With MACE-MPA-0 (machine-learned potential), we obtain for CuPtS2 (P-3m1) an elastic stiffness coefficient c11 of 76.81 GPa, an elastic stiffness coefficient c12 of 109.6 GPa, an elastic stiffness coefficient c13 of 79.66 GPa, an elastic stiffness coefficient c33 of 123.9 GPa and an elastic stiffness coefficient c44 of -14.38 GPa. Calculations on Cs2ZrF4Cl2 (P4/mmm) with PET-MAD-S 1.6 (machine-learned potential) (remark: doubtful: it relaxed to a cell whose proportions differ from the given one's by over 8%) yield an elastic stiffness coefficient c11 of 75.46 GPa, an elastic stiffness coefficient c12 of 8.43 GPa, an elastic stiffness coefficient c13 of 6.18 GPa, an elastic stiffness coefficient c33 of 9.16 GPa and an elastic stiffness coefficient c44 of 8.00 GPa. With PET-MAD-S 1.6 (machine-learned potential), we obtain for Al6N5As (P3m1) an elastic stiffness coefficient c11 of 288.9 GPa, an elastic stiffness coefficient c12 of 99.24 GPa, an elastic stiffness coefficient c13 of 63.63 GPa, an elastic stiffness coefficient c33 of 90.01 GPa and an elastic stiffness coefficient c44 of -174.4 GPa. With MACE-MPA-0 (machine-learned potential), we obtain for HfTiS4 (P-4m2) an elastic stiffness coefficient c11 of 119.2 GPa, an elastic stiffness coefficient c12 of 118.4 GPa, an elastic stiffness coefficient c13 of 57.00 GPa, an elastic stiffness coefficient c33 of 112.3 GPa and an elastic stiffness coefficient c44 of -171.5 GPa. Calculations on Ni2CuSn (P3m1) with MACE-MPA-0 (machine-learned potential) yield an elastic stiffness coefficient c11 of 234.6 GPa, an elastic stiffness coefficient c12 of 121.7 GPa, an elastic stiffness coefficient c13 of 87.46 GPa, an elastic stiffness coefficient c33 of 263.0 GPa and an elastic stiffness coefficient c44 of 24.51 GPa. Calculations on SnVN2 (R-3m) with PET-OMat-S (machine-learned potential) yield an elastic stiffness coefficient c11 of 317.7 GPa, an elastic stiffness coefficient c12 of 95.14 GPa, an elastic stiffness coefficient c13 of 43.69 GPa, an elastic stiffness coefficient c33 of 217.6 GPa and an elastic stiffness coefficient c44 of -39.96 GPa. With PET-OMat-S (machine-learned potential), we obtain for BaLa3As3S (P-6m2) an elastic stiffness coefficient c11 of 51.94 GPa, an elastic stiffness coefficient c12 of 66.60 GPa, an elastic stiffness coefficient c13 of 16.28 GPa, an elastic stiffness coefficient c33 of 84.96 GPa and an elastic stiffness coefficient c44 of 18.00 GPa. With MACE-MPA-0 (machine-learned potential), we obtain for La2YSc3O9 (P3m1) an elastic stiffness coefficient c11 of 174.9 GPa, an elastic stiffness coefficient c12 of 153.9 GPa, an elastic stiffness coefficient c13 of 101.3 GPa, an elastic stiffness coefficient c33 of 160.2 GPa and an elastic stiffness coefficient c44 of 72.33 GPa. Calculations on SnO2 (P3_221) with DFT-PBEsol yield an elastic stiffness coefficient c11 of 13.36 GPa, an elastic stiffness coefficient c12 of 12.85 GPa, an elastic stiffness coefficient c13 of 7.55 GPa, an elastic stiffness coefficient c33 of 41.28 GPa and an elastic stiffness coefficient c44 of 1.41 GPa. Calculations on InBN2 (R3m) with DFT-PBEsol (remark: doubtful: the cell is unstable against strain in DFT) yield an elastic stiffness coefficient c11 of -88.28 GPa, an elastic stiffness coefficient c12 of 449.0 GPa, an elastic stiffness coefficient c13 of 113.4 GPa, an elastic stiffness coefficient c33 of 543.4 GPa and an elastic stiffness coefficient c44 of 55.71 GPa. Calculations on CuAsS2 (P-4m2) with PET-OMat-S (machine-learned potential) yield an elastic stiffness coefficient c11 of 89.99 GPa, an elastic stiffness coefficient c12 of 81.12 GPa, an elastic stiffness coefficient c13 of 46.13 GPa, an elastic stiffness coefficient c33 of 37.42 GPa and an elastic stiffness coefficient c44 of -65.26 GPa. With MACE-MPA-0 (machine-learned potential), we obtain for HfTiZr2Se8 (I-42m) an elastic stiffness coefficient c11 of 97.61 GPa, an elastic stiffness coefficient c12 of 85.14 GPa, an elastic stiffness coefficient c13 of 44.23 GPa, an elastic stiffness coefficient c33 of 104.7 GPa and an elastic stiffness coefficient c44 of -25.70 GPa. Calculations on bcc Ru with DFT (LDA) (remark: doubtful: the cell is unstable against strain in DFT) yield an elastic stiffness coefficient c11 of 71.68 GPa, an elastic stiffness coefficient c12 of 464.6 GPa and an elastic stiffness coefficient c44 of 207.4 GPa. With MACE-MPA-0 (machine-learned potential), we obtain for Pt4Au3Ag2Sn3 (P-3m1) an elastic stiffness coefficient c11 of 148.9 GPa, an elastic stiffness coefficient c12 of 112.0 GPa, an elastic stiffness coefficient c13 of 78.73 GPa, an elastic stiffness coefficient c33 of 64.36 GPa and an elastic stiffness coefficient c44 of 3.59 GPa. Calculations on Pt2MnGa (Fm-3m) (in the Co2MnGa lattice) with MACE-MPA-0 (machine-learned potential) yield an elastic stiffness coefficient c11 of 386.2 GPa, an elastic stiffness coefficient c12 of 476.1 GPa and an elastic stiffness coefficient c44 of 209.4 GPa. Calculations on Ba2HfSi2O8 (P4bm) with MACE-MPA-0 (machine-learned potential) yield an elastic stiffness coefficient c11 of 188.5 GPa, an elastic stiffness coefficient c12 of 72.82 GPa, an elastic stiffness coefficient c13 of 49.77 GPa, an elastic stiffness coefficient c33 of 83.75 GPa and an elastic stiffness coefficient c44 of -11.65 GPa. With MACE-MPA-0 (machine-learned potential), we obtain for PbCdSe2 (P3m1) an elastic stiffness coefficient c11 of 37.90 GPa, an elastic stiffness coefficient c12 of 23.34 GPa, an elastic stiffness coefficient c13 of 24.45 GPa, an elastic stiffness coefficient c33 of 50.55 GPa and an elastic stiffness coefficient c44 of -6.45 GPa. Calculations on LiPd (Pm-3m) (on the lattice of MgPd) with SevenNet-l3i5 (machine-learned potential) yield an elastic stiffness coefficient c11 of 31.98 GPa, an elastic stiffness coefficient c12 of 39.58 GPa and an elastic stiffness coefficient c44 of 31.79 GPa. Calculations on PtNi2Sn (Fm-3m) with SevenNet-l3i5 (machine-learned potential) yield an elastic stiffness coefficient c11 of 152.4 GPa, an elastic stiffness coefficient c12 of 182.0 GPa and an elastic stiffness coefficient c44 of 56.21 GPa. With CHGNet 0.3.0 (machine-learned potential), we obtain for K2CoPdF6 (P4/mmm) an elastic stiffness coefficient c11 of 108.9 GPa, an elastic stiffness coefficient c12 of 30.17 GPa, an elastic stiffness coefficient c13 of 29.44 GPa, an elastic stiffness coefficient c33 of 116.9 GPa and an elastic stiffness coefficient c44 of -13.19 GPa. Calculations on BeSc2P2Se (P-6m2) with DFT-PBE (remark: doubtful: the cell is unstable against strain in DFT) yield an elastic stiffness coefficient c11 of 87.83 GPa, an elastic stiffness coefficient c12 of 39.82 GPa, an elastic stiffness coefficient c13 of 46.11 GPa, an elastic stiffness coefficient c33 of 160.2 GPa and an elastic stiffness coefficient c44 of -18.24 GPa. Calculations on Zr2PbSiO8 (I-4) with MACE-MPA-0+D3(BJ) (machine-learned potential) yield an elastic stiffness coefficient c11 of 222.5 GPa, an elastic stiffness coefficient c12 of 255.0 GPa, an elastic stiffness coefficient c13 of 134.6 GPa, an elastic stiffness coefficient c33 of 286.0 GPa and an elastic stiffness coefficient c44 of 11.08 GPa. With ADP (force field), we obtain for face-centered cubic Nb (remark: doubtful: the cell is unstable against strain in DFT) an elastic stiffness coefficient c11 of 191.2 GPa, an elastic stiffness coefficient c12 of 255.4 GPa and an elastic stiffness coefficient c44 of 69.51 GPa. With MACE-MPA-0 (machine-learned potential), we obtain for CuIn (Pm-3m) an elastic stiffness coefficient c11 of 75.27 GPa, an elastic stiffness coefficient c12 of 79.86 GPa and an elastic stiffness coefficient c44 of 12.09 GPa. Calculations on Na2LiBiO4 (P-6m2) with SevenNet-l3i5 (machine-learned potential) yield an elastic stiffness coefficient c11 of 60.64 GPa, an elastic stiffness coefficient c12 of 100.1 GPa, an elastic stiffness coefficient c13 of 25.19 GPa, an elastic stiffness coefficient c33 of 45.97 GPa and an elastic stiffness coefficient c44 of 22.99 GPa. With SCAN, we obtain for W (Fm-3m) (remark: doubtful: the cell is unstable against strain in DFT) an elastic stiffness coefficient c11 of 44.21 GPa, an elastic stiffness coefficient c12 of 459.7 GPa and an elastic stiffness coefficient c44 of -213.2 GPa. Calculations on CrFeZnIn (P4mm) with SevenNet-0 (machine-learned potential) yield an elastic stiffness coefficient c11 of 84.50 GPa, an elastic stiffness coefficient c12 of 88.61 GPa, an elastic stiffness coefficient c13 of 71.38 GPa, an elastic stiffness coefficient c33 of 108.5 GPa and an elastic stiffness coefficient c44 of 30.61 GPa. With DFT-PBE, we obtain for tetragonal HfO2 an elastic stiffness coefficient c11 of 364.9 GPa, an elastic stiffness coefficient c12 of 230.5 GPa, an elastic stiffness coefficient c13 of 56.97 GPa and an elastic stiffness coefficient c33 of 277.2 GPa. With DFT-PBEsol, we obtain for Li2NbSe2 (P-4m2) (remark: doubtful: the cell is unstable against strain in DFT) an elastic stiffness coefficient c11 of -1252 GPa, an elastic stiffness coefficient c12 of 1328 GPa, an elastic stiffness coefficient c13 of 24.90 GPa, an elastic stiffness coefficient c33 of 44.19 GPa and an elastic stiffness coefficient c44 of -6.30 GPa. With PET-OMat-S (machine-learned potential), we obtain for Pd2TiNiGe2 (P-6m2) an elastic stiffness coefficient c11 of 145.3 GPa, an elastic stiffness coefficient c12 of 202.5 GPa, an elastic stiffness coefficient c13 of 74.53 GPa, an elastic stiffness coefficient c33 of 276.9 GPa and an elastic stiffness coefficient c44 of 9.15 GPa. With PET-MAD-S 1.6 (machine-learned potential), we obtain for BaBF4I (F-43m) (remark: doubtful: the cell is unstable against strain in DFT) an elastic stiffness coefficient c11 of 15.98 GPa, an elastic stiffness coefficient c12 of 36.02 GPa and an elastic stiffness coefficient c44 of -29.07 GPa. Calculations on Hf3Sn (Fm-3m) with DFT-r2SCAN (remark: doubtful: the cell is unstable against strain in DFT) yield an elastic stiffness coefficient c11 of 90.55 GPa, an elastic stiffness coefficient c12 of 128.4 GPa and an elastic stiffness coefficient c44 of 59.31 GPa.